compound, space group, system, experimental value, functional, result
LiNiO2, P21/c, -, -, r2SCAN+U, largest atomic magnetic moment 0.98 μB; magnetization 0.00 T; ferromagnetic stabilization energy relative to the lowest competing magnetic order -2 meV per magnetic atom
LaCoO3, Pbam, -, "LaCoO3 (R-3c): density 7280 kg/m³ (298 K, from lattice constants)", r2SCAN+U, crystal density 6.91 g/cm3
Ti3C2O2, "R-3m, No. 166", -, -, HSE, theoretical band gap E_g 0.00 eV
PtAl2MoO6, "Cmmm, No. 65", -, -, r²SCAN, largest atomic magnetic moment 0.47 μB; magnetization 0.00 T; absolute DOS spin polarization at E_F 0.0 %
PtCuAl, "P4/nmm, No. 129", -, -, r²SCAN, formation enthalpy -0.56 eV/atom
Cs3InSn4, "Pmn2_1, No. 31", -, -, r²SCAN, net magnetic moment μ 0.00 μB/atom
Ta11W3Pt2S2, P4mm, -, -, r2SCAN+rVV10, theoretical band gap E_g 0.00 eV
CaReO3, R-3c, -, -, BEEF-vdW, formation enthalpy -2.05 eV/atom
CsRb2Au3Bi2, R3m, -, -, HSE, theoretical band gap E_g 1.40 eV
CsMgFeTe3, "Cmcm, No. 63", "double counting: fixed, kelvin: 600", -, "PBEsol+DMFT at 600 K with a fixed double counting, paramagnetic", maximum single-axis long-lived local moment of the paramagnetic phase from DMFT 3.0 μB; max. local √⟨m_z²⟩ (DMFT) 3.15 μB
Y2CuO4, "Cmce, No. 64", -, -, r2SCAN+rVV10, largest atomic magnetic moment 0.50 μB; magnetization 0.00 T; ferromagnetic stabilization energy relative to the lowest competing magnetic order -83 meV per magnetic atom
MgSe, "Cm, No. 8", NSP calculation, "MgSe (zinc blende, F-43m): band gap 4.05 eV (300 K)", r2SCAN+rVV10, theoretical E_g^dir 2.57 eV
Rb3P, "P6_3/m, No. 176", -, -, r²SCAN, crystal density 2.50 g/cm3; energy above the convex hull of competing phases 12 meV per atom; cohesive energy 1.68 eV/atom; Fermi-level density of states 0.21 per eV per atom
Ta8W3Re5Se2, "P4mm, No. 99", -, -, r2SCAN+rVV10, crystal density 16.79 g/cm3; energy above the convex hull of competing phases 96 meV per atom; cohesive energy 8.01 eV/atom; Fermi-level density of states 0.48 per eV per atom
SrMg2As2, "I4/mmm, No. 139", -, -, GGA-PBE, atomic volume 24.7 A^3/atom
KAg2NbSe4, "I-42m, No. 121", -, -, r2SCAN+rVV10, net magnetic moment μ 0.00 μB/atom
NaBe2VO5, "R3m, No. 160", -, -, "a learned potential, on a structure that the potential relaxed and DFT didn't", "V_MLIP (MLIP-relaxed geometry, not DFT-relaxed) 9.13 A^3/atom; MLIP formation energy (MLIP-relaxed structure, no DFT relaxation) -2.590 eV/atom; MLIP energy above competing phases (MLIP-relaxed structure, no DFT relaxation) 145 meV per atom"
EuYbAs, "I4/mmm, No. 139", -, -, r²SCAN, net magnetic moment μ 0.00 μB/atom
Eu3SiO, "Pnma, No. 62", -, -, GGA-PBE, crystal density 7.03 g/cm3; energy above the convex hull of competing phases -13 meV per atom; cohesive energy 4.11 eV/atom; Fermi-level density of states 0.42 per eV per atom
Heusler ScNi2Ga, -, -, -, GGA-PBE, bulk elastic modulus 132 GPa
MgNb2B6, "P6/mmm, No. 191", -, -, r²SCAN, modulus of rigidity 182.9 GPa; tensile modulus 432 GPa
BaCa2, "P6/mmm, No. 191", -, -, r²SCAN, formation enthalpy 0.05 eV/atom
LiThON, "P3m1, No. 156", -, -, r²SCAN, atomic volume 15.7 A^3/atom
RbAgPd2F6, "R32, No. 155", -, -, r²SCAN, crystal density 5.76 g/cm3; energy above the convex hull of competing phases 26 meV per atom; cohesive energy 3.42 eV/atom
Rb2Ba2Sr2W2O11, P1, -, -, GGA-PBEsol, crystal density 6.35 g/cm3
AlNbCl8, "Cmcm, No. 63", -, -, r2SCAN+D4, theoretical E_g^dir 2.44 eV
Tl2SnTe2, "P1, No. 1", -, -, r2SCAN+rVV10, theoretical band gap E_g 0.64 eV
K7CuF9, P4/mmm, -, -, r²SCAN, crystal density 2.87 g/cm3; energy above the convex hull of competing phases 19 meV per atom; cohesive energy 3.80 eV/atom
MgMnN2, "Fd-3m, No. 227", -, -, GGA-PBE, net magnetic moment μ 0.00 μB/atom
ZrTaCo2H6, "Amm2, No. 38", -, -, r²SCAN, formation enthalpy -0.26 eV/atom
LiVO2, Cm, -, -, r²SCAN, largest atomic magnetic moment 1.37 μB; magnetization 0.00 T; ferromagnetic stabilization energy relative to the lowest competing magnetic order -102 meV per magnetic atom
Sc2Be3C3, P3m1, -, -, r²SCAN, crystal density 3.31 g/cm3; cohesive energy 5.76 eV/atom; Fermi-level density of states 0.069 per eV per atom